Q: What does rev-vdW-DF2 give for the band of the bend of OH bonded to Ga (mixed with the bend of OH bonded to two Zn; one mode per cell) at the reacting site before the step O-AlCl2* + H2O → O-AlCl(OH)* + HCl (earlier: AlCl3 monomer binds at O-H and loses Cl as HCl) on a-InGaZnO$_4$ surface at a coverage of 6.9 OH/nm² (lateral cell size 1.2 nm²) (remark: not checked against measurements; one small patch, and a learned potential made the glass)?
A: The absolute IR intensity A per cell (E-field perpendicular to the surface) is 0.1 km/mol.